DFT results

compound, symmetry, system, method, result
HfO9Sr3Ti2, P4/mmm, under 12 GPa pressure, PBE, me* 0.61 m_e
Si3Sn2, R3m, -, PBEsol, formation energy 0.15 eV atom⁻¹